Formula; Case; Theory; Remark; Harmonic wavenumber of the guest with the glass held still (highest mode) [cm-1]; Harmonic wavenumber of the guest with the glass held still (2nd highest mode) [cm-1]; Harmonic wavenumber of the guest with the glass held still (3rd highest mode) [cm-1]; Harmonic wavenumber of the guest with the glass held still (4th highest mode) [cm-1]; Harmonic wavenumber of the guest with the glass held still (5th highest mode) [cm-1]
densified non-crystalline SiO2; one H2 molecule, at one cell's lowest site, centred 2.99 Å from the nearest atom of the undisturbed glass, closest contact H to O 2.69 Å, at rest; r²SCAN+rVV10; the glass is a bond-switching model; 4350; 280; 250; 140; 120